First-principles data

When LiCdBO₃ (P1̄, triclinic) is calculated with r²SCAN, the calculated lowest direct band-gap energy E_dir is 3.142 eV.
We ran r²SCAN on the (100) surface plane of rubidium silver gold hydride (Rb₂AgAuH₆) (I4/mmm, tetragonal) (8.7 Å thick film) and found that its calculated lowest direct band-gap energy E_dir is 2.970 eV.
When the InGa₂BAs₄ (010) surface (Cm, monoclinic) (7.8 Å thick film) is calculated with HSE03, the calculated lowest direct band-gap energy E_dir is 1.548 eV.
We ran HSE06 on Ag₂CdSiSe₂Te₂ (Fmm2, orthorhombic) and found that its calculated lowest direct band-gap energy E_dir is 1.028 eV.